* hafnium iron germanide HfFe<sub>4</sub>Ge<sub>2</sub> [P4<sub>2</sub>/mnm], (100) surface, 3.5 Å film: HSE06 vacuum work function 4.28 eV
* TiTaSi, (100) film, about 11 Å thick (on the ordered crystal's own axes): MS0 vacuum work function 4.04 eV
* intermetallic TiAuAl, slab cut parallel to the (11-20) plane, about 11 Å thick: r2SCAN vacuum work function 4.57 eV
* intermetallic Pd<sub>2</sub>NiAu [P4/mmm], (110) surface, 5.9 Å film: HSE12 (remark: doubtful: the cells may be in different spin or electronic states, so their differences needn't come from the stated change) vacuum work function 4.64 eV
* PtSnNb2S8 [Pm], sheet, 1 layer: LDA vacuum work function 6.03 eV
* lanthanum gold aluminum silicide La<sub>3</sub>AuAl<sub>3</sub>Si<sub>2</sub> [P-62m], (10-10) surface, 6.2 Å film: PBEsol vacuum work function 2.59 eV
* intermetallic Pd<sub>8</sub>Al, slab cut parallel to the (001) plane, about 8 Å thick, with Ga for the outermost Al: r2SCAN vacuum work function 5.00 eV
* ScZnIn [P-62m], (10-10) surface, 19.7 Å film: r2SCAN vacuum work function 3.99 eV
* intermetallic Sc<sub>4</sub>Ir<sub>3</sub> [R-3m], (0001) surface, 21.9 Å film: HSE06 vacuum work function 2.91 eV
* Hf2PdNi3Al2 [P3m1], (11-20) surface, 8.2 Å film: PBEsol vacuum work function 4.46 eV
* intermetallic LaYRuPd [F-43m], (110) surface, 4.9 Å film: r2SCAN+SOC vacuum work function 2.99 eV
* intermetallic CaCo<sub>2</sub>Sn<sub>2</sub> [I4/mmm], (101) surface, 3.9 Å film: BEEF-vdW (remark: doubtful) vacuum work function 4.44 eV
* TiV2C [Cmcm], (010) surface, 4.3 Å film: rMS-RPBEl vacuum work function 3.76 eV
* La<sub>2</sub>C<sub>2</sub>O, slab cut parallel to the (010) plane, about 9 Å thick (on the ordered crystal's own axes), with Si for the outermost C: r2SCAN vacuum work function 3.30 eV
* intermetallic RuGa<sub>2</sub> [Fddd], (001) surface, 8.7 Å film: HSE06 vacuum work function 4.33 eV
* IrCo2Ag [R-3m], (11-20) surface, 4.0 Å film: r2SCAN vacuum work function 4.44 eV